Computed values

## Ag2MgSe4Te (Imma, #74), Imma order with 62% unlike pairs
PET-OMAD-S (machine-learned potential) results
formation energy: -0.30 eV per atom

## CuRh (Pm-3m, #221)
HSE06 hybrid DFT results
remark: doubtful: it includes the strain energy of another functional's geometry
formation energy: 0.10 eV per atom

## As2Ga3P2Sb (Cm, #8)
PBEsol+D3(BJ) results
remark: doubtful: it includes the strain energy of another functional's geometry
formation energy: -0.05 eV per atom

## MgRh2Si2Y (P-3m1, #164)
DFT (PBEsol) results
formation energy: -0.89 eV per atom

## NbPtS2Se2 (Pm, #6)
vdW-DF-cx results
remark: doubtful: it includes the strain energy of another functional's geometry
formation energy: -0.65 eV per atom

## HgPbTe4Zn2 (C2/m, #12)
r2SCAN meta-GGA results
formation energy: -0.24 eV per atom

## O4SnV (Pmn2_1, #31)
DFT-LDA results
remark: doubtful: it includes the strain energy of another functional's geometry
formation energy: -2.26 eV per atom

## NV2Zr (P4/nmm, #129)
DFT (PBEsol) results
formation energy: -0.95 eV per atom

## LiBaH3 (Pm-3m)
PET-OMat-S+D3(BJ) (machine-learned potential) results
formation energy: -0.60 eV per atom

## C8H4P2 (P2_1/c, #14)
DFT-LDA results
remark: doubtful: it includes the strain energy of another functional's geometry
formation energy: 0.38 eV per atom

## La6LuSe8 (Fm-3m)
MS-PBEl results
formation energy: -2.00 eV per atom

## AlRh3 (Pmmn, #59)
vdW-DF results
remark: doubtful: it includes the strain energy of another functional's geometry
formation energy: -0.42 eV per atom

## MoSe8Ti3 (P-3m1, #164)
HSE06 hybrid DFT results
remark: doubtful: it includes the strain energy of another functional's geometry
formation energy: -1.04 eV per atom

## AgAl2CuS4 (I-42m, #121)
LAK results
remark: doubtful: it includes the strain energy of another functional's geometry
formation energy: -0.97 eV per atom

## AlPd2Ti (P6_3/mmc, #194)
DFT (PBEsol) results
formation energy: -0.69 eV per atom

## As2SbTe3 (P-3m1, #164)
rev-vdW-DF2 results
formation energy: -0.01 eV per atom

## F6FeNa (R-3, #148)
vdW-DF-cx results
remark: doubtful: it includes the strain energy of another functional's geometry
formation energy: -2.27 eV per atom

## LiPt2 (Fd-3m, #227)
HSE06 hybrid DFT results
formation energy: -0.48 eV per atom

## MgPb2S6Sn3 (C2/m, #12)
r2SCAN meta-GGA results
remark: doubtful: it includes the strain energy of another functional's geometry
formation energy: -0.68 eV per atom

## AuPb2Pt (Pmma, #51)
DFT (PBEsol) results
remark: doubtful: it relaxed to a cell whose proportions differ from the given one's by over 8%
formation energy: -0.10 eV per atom

## Ir2LiSc4 (R-3m, #166)
optB86b-vdW results
remark: doubtful: it includes the strain energy of another functional's geometry
formation energy: -0.69 eV per atom

## Sb4Sc5Se (I4/m, #87)
DFT (PBEsol) results
formation energy: -1.13 eV per atom

## MnNi5P (P4/mmm, #123)
WC results
remark: doubtful: it includes the strain energy of another functional's geometry
formation energy: -0.30 eV per atom

## CuPPtTe2 (Cmc2_1, #36)
r2SCAN meta-GGA results
formation energy: -0.28 eV per atom